With PET-OMAD-S (machine-learned potential), we obtain for In2ScY3N6 in Pmmm, #47 (biaxial ε∥ = +3%, (001) plane) an E(ε) − E(0) of 25.66 meV/atom and an average of the two in-plane principal stresses (tension taken as positive) of 9.985 GPa.

Calculations on IrRu3O8 in C2/m, #12 (biaxial ε∥ = -0.75%, (001) plane) with MACE-MPA-0 (machine-learned potential) yield an E(ε) − E(0) of 0.921 meV/atom and an average of the two in-plane principal stresses (tension taken as positive) of -1.781 GPa.

Calculations on gallium monoarsenide (biaxial ε∥ = +0.75%, (110) plane) with GFN1-xTB (tight binding) yield an E(ε) − E(0) of 0.895 meV/atom and an average of the two in-plane principal stresses (tension taken as positive) of 0.809 GPa.

Calculations on Mg7ZnO8 in P2/m (+2.4% shear strain between [100] and [010]) with PBEsol yield an E(ε) − E(0) of 2.060 meV/atom and a shear stress of 2.937 GPa.

Calculations on MgTlH3 in Pm-3m (+2% biaxial strain in the (110) plane) with PET-OMAD-S (machine-learned potential) yield an E(ε) − E(0) of 2.303 meV/atom and an average of the two in-plane principal stresses (tension taken as positive) of 1.459 GPa.

With PET-OMAD-S (machine-learned potential), we obtain for L12 SnPt3 (biaxial ε∥ = -0.75%, (110) plane) an E(ε) − E(0) of 1.537 meV/atom and an average of the two in-plane principal stresses (tension taken as positive) of -2.011 GPa.

With PET-MAD-S 1.6 (machine-learned potential), we obtain for Ta3WC4 in R-3m (+2% uniaxial strain along [0001]) an E(ε) − E(0) of 3.405 meV/atom and a uniaxial tensile stress (negative in compression) of 5.110 GPa.

With rigid-ion Morse (force field), we obtain for BaSrTi2O6 in P4/mmm (-0.75% biaxial strain in the (001) plane) an E(ε) − E(0) of 1.040 meV/atom and an average of the two in-plane principal stresses (tension taken as positive) of -1.827 GPa.